DFT results

ωB97M-V//ωB97X-D3(BJ) predicts that the gas-phase silylation reaction ZrF$_{4}$ + SiH$_{4}$ → Zr(SiH$_{3}$)F$_{3}$ + HF (remark: not checked against measurements) has a reaction enthalpy at 298 K of 227.7 kJ/mol, a Gibbs energy of reaction at 100 °C and 1 bar of 219.2 kJ/mol, a Gibbs energy of reaction at 200 °C and 1 bar of 217.2 kJ/mol, a Gibbs energy of reaction at 300 °C and 1 bar of 215.1 kJ/mol and a Gibbs energy of reaction at 400 °C and 1 bar of 212.9 kJ/mol.
CCSD(T)//PBE0-D3(BJ) gives the gas-phase reaction Nb(CH3O)5 → Nb(CH3O)3(HCHO) + CH3OH (remark: not checked against measurements) a reaction enthalpy at 298 K of 153.3 kJ/mol.
CCSD(T)//PBE0-D3(BJ) gives the gas-phase reaction W(O)HBr3 → WOBr2 + HBr (remark: not checked against measurements; a ground state's spin is unsure) a reaction enthalpy at 298 K of 155.0 kJ/mol.
PBE0-D3(BJ) gives the gas-phase reaction AlMeCl2 + H2O → AlMeCl(OH) + HCl (remark: not checked against measurements) a reaction enthalpy at 298 K of 23.0 kJ/mol and a reaction entropy at 298 K and 1 bar of -1 J/(mol K).